Calculated properties

compound & space group & functional & remark & total-energy difference E − E_F-43m [meV/atom] \\
\hline
TiPtSi & #189 & WC & doubtful: it includes the strain energy of another functional's geometry & -32.93 \\
ZrAuIn & #186 & optB88-vdW & doubtful: it includes the strain energy of another functional's geometry & 54.46 \\